{"compound": "Cd6Se5Te", "space_group": "Cm", "system": "(100) plane strained biaxially by +0.8%", "method": "PET-MAD-S 1.6 (machine-learned potential)", "cell volume per atom [Å³/atom]": 30.1}